BiSbSe2Te, sheet
functional: PBE+D3(BJ)
valence band maximum below the vacuum level: 5.56 eV